Relaxed structures from a DFT study of S on O's site near the interface of amorphous HfO2 on monolayer MoS2

They can include metastable forms and reference structures, such as a clean host or a free molecule. Learned potentials proposed many of the starting structures, and made any amorphous part.

A periodic cell (H16Hf92Mo32O191S65), relaxed in HSE06+D3(BJ):
396
Lattice="12.6898 10.9897 0 -12.6898 10.9897 0 0 0 19.6023" pbc="T T T"
S -0.181 9.518 1.547
S -1.777 17.758 1.544
S -3.354 4.01 1.573
S -0.176 4.013 1.619
S 2.956 3.998 1.638
S -4.976 6.773 1.563
S -1.771 6.752 1.555
S 1.393 6.752 1.587
S 4.526 6.774 1.614
S 7.708 6.773 1.558
S -9.706 9.542 1.629
S -6.569 9.526 1.618
S -3.378 9.53 1.582
S 2.98 9.522 1.576
S 6.13 9.52 1.592
S 9.321 9.537 1.59
S -8.164 12.257 1.64
S -4.991 12.261 1.57
S -1.784 12.268 1.576
S 1.387 12.26 1.573
S 4.542 12.266 1.582
S 7.72 12.262 1.563
S 10.925 12.268 1.613
S -6.58 15.004 1.587
S -3.373 15.005 1.557
S -0.186 15.008 1.562
S 2.967 15.01 1.599
S 6.129 15.012 1.57
S 1.399 17.768 1.581
S 4.535 17.783 1.617
S -0.171 20.525 1.578
S 1.421 1.251 1.685
Mo -1.78 3.119 3.139
Mo 2.966 5.849 3.15
Mo -6.549 5.853 3.111
Mo -3.381 5.857 3.088
Mo -0.196 5.854 3.129
Mo 6.139 5.855 3.115
Mo -4.97 8.595 3.112
Mo -1.77 8.595 3.078
Mo 1.391 8.597 3.102
Mo 4.552 8.607 3.132
Mo 7.719 8.596 3.103
Mo -0.2 11.338 3.103
Mo 2.961 11.348 3.123
Mo -3.387 11.361 3.101
Mo 6.133 11.352 3.116
Mo 9.302 11.36 3.117
Mo -4.966 14.101 3.095
Mo -1.783 14.108 3.101
Mo 1.381 14.088 3.123
Mo 4.554 14.094 3.123
Mo 7.724 14.099 3.093
Mo -3.381 16.847 3.077
Mo -0.196 16.842 3.095
Mo 2.967 16.839 3.134
Mo -1.769 19.584 3.088
Mo 1.392 19.585 3.131
Mo -0.196 0.345 3.162
Mo 1.382 3.095 3.19
Mo -8.134 8.602 3.164
Mo -9.716 11.339 3.217
Mo -6.552 11.352 3.15
Mo -8.135 14.094 3.165
S -3.391 4.04 4.641
S -4.956 6.766 4.638
S -1.81 6.775 4.62
S 7.738 6.769 4.633
S -3.36 9.499 4.6
S -0.192 9.501 4.617
S 9.321 9.491 4.606
S 1.361 12.248 4.647
S -1.805 12.271 4.63
S 7.711 12.28 4.645
S -3.376 15.028 4.626
S -0.204 15.026 4.639
S 6.152 15.011 4.642
S -1.801 17.748 4.609
S 1.355 1.253 4.727
S -0.213 4.049 4.689
S 2.982 4.032 4.711
S 1.384 6.783 4.668
S 4.568 6.773 4.668
S -9.727 9.478 4.713
S -6.528 9.511 4.688
S 2.959 9.514 4.658
S 6.148 9.519 4.662
S -8.112 12.271 4.72
S -4.955 12.285 4.652
S 4.55 12.263 4.66
S 10.87 12.269 4.665
S -6.523 15.024 4.658
S 2.973 15.005 4.667
S 1.376 17.745 4.661
S 4.567 17.739 4.672
S -0.2 20.47 4.65
H -3.639 10.123 6.673
H 9.049 10.116 6.677
H -1.441 7.451 6.951
H -1.442 18.45 6.965
H -3.683 3.412 7.128
H -3.68 14.407 7.128
O -0.818 10.686 7.243
O 2.468 13.049 7.209
O -10.211 13.071 7.243
O -0.571 7.541 7.348
O 11.878 10.686 7.26
O -3.557 10.806 7.343
O 9.134 10.799 7.347
O -0.649 13.583 7.33
O -0.651 2.591 7.351
H 6.27 5.451 7.443
H 6.278 16.443 7.446
O -0.569 18.536 7.355
O 6.702 6.314 7.545
Hf -1.984 12.206 7.536
Hf 10.704 12.202 7.542
O 1.568 4.79 7.618
O -5.992 6.321 7.553
O 3.606 6.636 7.648
O 1.577 15.783 7.602
O 3.611 17.643 7.638
O -8.407 9.837 7.822
O 4.28 9.828 7.808
O -7.386 14.9 7.807
O 5.307 14.902 7.793
O 1.877 9.811 7.937
O -3.749 13.825 7.898
O 8.936 13.82 7.898
O -10.807 9.817 7.956
O 5.147 12.105 8.245
Hf 1.014 2.885 8.348
Hf 3.567 4.746 8.291
O -1.706 5.041 8.325
Hf -9.617 11.542 8.323
Hf 3.069 11.535 8.302
O -7.541 12.112 8.262
Hf 1.023 13.876 8.319
Hf 3.576 15.752 8.276
O -1.698 16.028 8.319
Hf -0.059 9.318 8.381
Hf -0.052 20.308 8.398
O -5.151 9.013 8.477
O 7.541 9.006 8.476
Hf 0.075 5.853 8.56
Hf -9.463 8.263 8.621
Hf 3.219 8.259 8.609
Hf 6.565 13.605 8.649
Hf 0.081 16.841 8.552
Hf -6.12 13.609 8.659
Hf 5.953 10.242 8.83
Hf -6.734 10.251 8.84
O 1.258 7.557 9.045
O 1.268 18.542 9.047
Hf 7.186 7.076 9.244
O -5.211 11.689 9.242
O 7.473 11.683 9.24
O 1.035 1.141 9.302
Hf -5.508 7.087 9.251
O 1.034 12.138 9.281
O -3.612 6.452 9.426
O -2.007 8.864 9.389
Hf -3.608 10.084 9.396
Hf 9.08 10.08 9.399
O -2.242 11.724 9.433
O 10.441 11.721 9.438
O -3.604 17.445 9.418
O -2.004 19.856 9.4
O 5.276 8.113 9.547
O 2.932 3.234 9.602
Hf -3.093 4.429 9.592
O -7.413 8.116 9.562
O 2.941 14.229 9.572
O -5.212 15.389 9.557
Hf -3.088 15.422 9.587
O 7.473 15.381 9.554
O 0.517 4.284 9.874
O 0.532 15.271 9.866
O 3.698 5.551 10.18
O 3.698 16.552 10.166
O 0.412 9.751 10.331
O -9.537 11.195 10.324
O 3.144 11.192 10.307
O -0.496 6.574 10.449
O -0.5 17.56 10.436
O 0.422 20.728 10.35
O 5.931 13.547 10.514
O -6.75 13.551 10.524
O -1.609 3.215 10.585
O -1.604 14.207 10.572
O 3.036 8.319 10.725
O 3.041 19.301 10.74
O -4.255 8.564 10.842
O 8.434 8.56 10.847
O -6.915 10.596 10.774
O 5.765 10.586 10.763
Hf -2.488 7.375 10.92
Hf -2.486 18.365 10.923
O -4.157 13.649 11.029
O 8.528 13.643 11.028
O -6.218 6.236 11.061
O 6.472 6.236 11.059
Hf 0.853 7.996 11.157
Hf -11.533 11.538 11.192
Hf 1.151 11.546 11.172
Hf 0.86 18.962 11.161
Hf 4.604 7.011 11.262
O 8.851 10.948 11.308
O -3.833 10.952 11.306
Hf -2.402 12.58 11.312
Hf 10.284 12.576 11.316
Hf 4.601 17.992 11.28
O -2.44 5.37 11.359
Hf -5.601 12.076 11.429
Hf 7.079 12.068 11.417
Hf 2.952 14.996 11.448
O -2.438 16.358 11.356
Hf 2.966 4 11.477
Hf 6.837 15.164 11.544
Hf -0.503 4.695 11.627
Hf -5.844 15.169 11.555
Hf -0.499 15.684 11.617
Hf 4.017 10.218 11.843
Hf -8.658 10.221 11.857
O 1.502 5.391 11.974
O 1.506 16.408 11.953
O 1.786 2.318 12.109
O -1.064 8.3 12.104
O 1.788 13.312 12.084
O -1.058 19.269 12.109
O -0.659 0.787 12.188
O -0.656 11.785 12.183
O -7.79 15.224 12.303
O 4.886 15.245 12.285
O -7.475 8.621 12.476
O 5.188 8.619 12.484
O -10.626 10.253 12.472
O 2.048 10.26 12.461
Hf -4.43 9.325 12.754
Hf 8.261 9.323 12.758
O -4.504 4.699 13.026
O -3.413 7.424 12.977
O 1.514 7.904 13.004
O -8.145 11.642 13.047
O 4.533 11.643 13.027
O 6.847 13.436 13.035
O -4.493 15.691 13.03
O -3.415 18.413 12.982
O 1.518 18.881 13.009
O 3.752 6.545 13.086
O -5.833 13.439 13.052
O 3.768 17.547 13.128
O -5.563 10.898 13.178
O 7.118 10.894 13.168
O -2.884 12.71 13.291
O 9.81 12.71 13.296
O -0.387 3.607 13.369
O -0.38 14.595 13.351
O -2.738 9.862 13.512
O 9.96 9.854 13.505
O -0.498 6.189 13.637
O -0.49 17.164 13.637
O 2.804 4.031 13.705
O 2.789 15.033 13.673
Hf 1.793 6.101 13.961
Hf -1.636 7.983 14.031
Hf 1.792 17.075 13.969
Hf -1.628 18.955 14.039
Hf 1.315 2.63 14.147
Hf -1.507 11.38 14.12
Hf 11.189 11.362 14.12
Hf 1.322 13.612 14.125
O -6.655 5.98 14.186
O 6.036 5.982 14.157
Hf 4.991 7.739 14.315
Hf -7.653 7.766 14.318
Hf -4.147 14.036 14.28
Hf 8.527 14.026 14.263
Hf 4.661 4.495 14.443
Hf -4.62 6.311 14.39
O -5.496 8.337 14.382
O 7.173 8.343 14.384
Hf 1.597 9.48 14.359
Hf -6.787 11.911 14.448
Hf 5.889 11.907 14.429
Hf 4.647 15.487 14.432
Hf -4.625 17.308 14.389
Hf 1.613 20.447 14.357
O -0.435 9.624 14.513
O -0.42 20.599 14.508
O -10.988 11.549 14.642
O 1.704 11.554 14.646
O -9.119 9.119 14.816
O 3.545 9.112 14.821
O -2.668 6.218 15.125
O 4.786 13.519 15.125
O -2.674 17.2 15.121
Hf -1.106 4.814 15.151
O -7.914 13.515 15.161
Hf -1.112 15.798 15.155
O -0.247 1.78 15.346
O 0.961 4.614 15.289
O 1.318 7.567 15.349
O -0.24 12.775 15.332
O 0.943 15.57 15.304
O -2.51 3.316 15.437
O 3.477 5.924 15.422
O -2.49 14.29 15.441
O 1.361 18.54 15.352
O -4.862 4.561 15.498
O -5.167 12.817 15.542
O 7.509 12.807 15.527
O -4.847 15.562 15.504
O 3.445 16.84 15.463
O -6.965 10.326 15.659
O 5.684 10.333 15.653
O -2.497 11.555 15.795
O 10.145 11.56 15.766
O -2.727 8.736 15.864
O 9.979 8.73 15.854
O 2.262 13.605 16.093
O 2.197 2.603 16.155
O -7.433 7.83 16.347
O 5.226 7.816 16.353
O -0.683 17.537 16.418
O -0.687 6.515 16.48
O -4.826 6.96 16.471
O 7.863 6.978 16.471
O -7.361 15.583 16.549
Hf -5.607 8.925 16.579
Hf 7.045 8.92 16.556
O -11.029 9.682 16.61
O 1.638 9.71 16.611
O 5.299 15.52 16.587
Hf -11.412 11.682 16.673
Hf 1.276 11.741 16.694
Hf -8.777 9.522 16.826
Hf 3.887 9.559 16.824
Hf -1.546 2.104 16.971
Hf -1.462 13.103 17.021
O -0.8 4.043 17.088
Hf -2.499 7.144 17.105
O 8.068 10.527 17.116
Hf -8.48 13.45 17.104
Hf 4.23 13.474 17.083
O -0.848 15.09 17.139
Hf -2.486 18.133 17.103
Hf 0.832 7.776 17.223
O -4.605 10.554 17.153
O -9.328 11.522 17.238
Hf 0.839 18.725 17.226
Hf 1.262 4.103 17.285
Hf -5.47 5.086 17.317
Hf -2.422 10.217 17.332
Hf 10.254 10.203 17.315
O 12.06 11.121 17.295
O 3.332 11.551 17.284
Hf 1.226 14.995 17.276
Hf -5.462 16.094 17.321
Hf 3.864 6.072 17.403
O -0.615 11.149 17.395
Hf 3.813 16.992 17.434
Hf 7.725 12.542 17.49
Hf -4.947 12.571 17.509
O 1.68 5.991 17.82
O 3.064 7.976 17.787
O 1.642 16.928 17.839
O 3.072 18.918 17.781
O -1.062 8.503 17.908
O -6.895 12.606 17.927
O 5.789 12.584 17.919
O -1.041 19.47 17.915
O 3.3 4.086 17.975
O 0.552 13.227 17.995
O 3.252 15.009 18.031
O -7.031 9.462 18.135
O 5.636 9.474 18.123
O 7.852 14.428 18.099
O -4.852 14.453 18.129
O -3.506 5.679 18.217
O -3.7 8.546 18.246
O 9.723 12.238 18.164
O -2.943 12.293 18.174
O -3.493 16.677 18.216
O 9.029 8.554 18.258
O -7.009 6.091 18.508
O 5.705 6.118 18.514
H -6.849 10.325 18.524
H 5.822 10.341 18.504
H -3.121 15.893 18.625
S 0.566 2.171 18.669
H -3.139 4.911 18.662
H -6.848 6.849 19.074
H 5.874 6.863 19.094
H -3.799 8.449 19.195
H 8.97 8.459 19.21
